Computed values

Q: What does r²SCAN+rVV10 give for the etch step SOCl2(g) → Cl (on 2 La) + SOCl (on 1 La and 1 O), with the surface's La-O formed (SOCl2 breaking its S-Cl bond) on bare hexagonal La2O3(0001) (in-plane cell area of 1.20 nm²) (remark: the adsorbed state is a chemically bound adduct; the path starts from an adduct)?
A: The ZPE(adsorbed reactant state) − ZPE(separated reactants) is 0.03 eV.

Task: estimate the r²SCAN+rVV10 result for the reaction In(CH3)3(g) → In(CH3)2* + CH3* (dissociative adsorption; In(CH3)2 goes to the N atom and CH3 to the In atom) at two top atoms that face each other across a trough (bare In and bare N) on clean (10-10) face of InN (surface supercell of 1.61 nm²).
Answer: change in the pre-reaction adsorption energy on including ZPE 0.00 eV and zero-point vibrational energy (ZPVE) correction to the reaction energy of the product relative to the separated reactants 0.02 eV

Task: estimate the r²SCAN+rVV10 result for the etch step (*N)SnF3 + HCl(g) → *NH + SnClF3(g) (HCl breaking the last Sn-N back bond; once the site has reacted with 2 HF; Sn in place of the reacting Si atom; the site also has a dative bond to *NH; the site also has a dative bond to *NH2) on β-Si3N4(0001) with surface group densities of 6.0 nm⁻² for NH2 and 6.0 nm⁻² for NH (in-plane cell area of 1.50 nm²) (remark: a proton is already shared or passed in the adsorbed state).
Answer: ZPE(adsorbed reactant state) − ZPE(separated reactants) 0.16 eV

Task: estimate the r²SCAN+rVV10 result for the etch step (*Ge)(*GeH)2GeBr + Br2(g) → (*GeH)2GeBr2 + *GeBr (Br2 breaking the Ge-Ge back bond) on H-terminated Ge(110) with one H per top-layer Ge atom (cell area 1.36 nm²).
Answer: ZPE contribution to the adsorption energy of the unreacted adsorbed state 0.01 eV and zero-point vibrational energy correction to the reaction energy, separated reactants to product 0.02 eV

Q: What does r²SCAN+rVV10 give for the etch step CH3F(g) → CH3 (on 1 Ti) + F (on 1 Ti) (CH3F breaking its C-F bond) on TiC(100) at zero adsorbate coverage (cell area 1.21 nm²)?
A: The ZPE contribution to the adsorption energy of the unreacted adsorbed state is 0.04 eV and the zero-point vibrational energy correction to the reaction energy, separated reactants to product is -0.11 eV.

Q: What does r²SCAN+rVV10 give for the etch step (*C)3CH + F(g) → (*C)3C• + HF(g) (F• taking H) on C(111):H diamond surface, one H per top C atom (cell area 0.88 nm²) (remark: its electronic state is in doubt; the gas has taken charge in one state, which semilocal DFT tends to put too low)?
A: The ZPE contribution to the adsorption energy of the unreacted adsorbed state is 0.01 eV.

Q: What does r²SCAN+rVV10 give for the reaction O-H* + GaCl3 → O-GaCl2* + HCl (first ligand exchange) on bixbyite In2O3(111) ALD starting surface with 3.4 bridging hydroxyls (OH) per nm² (surface supercell of 1.78 nm²)?
A: The change in the pre-reaction adsorption energy on including ZPE is 0.05 eV.